Calculated properties

Calculations on a ruthenium-on-cadmium substitution (Ru_Cd) in cubic CdS [F-43m] with DFT (r2SCAN) (remark: this charge state isn't settled) yield a r_min(Ru–S), charge state q = 0 of 2.44 Å and a displacement of Ru from the lattice site in charge state 0 of 0.02 Å.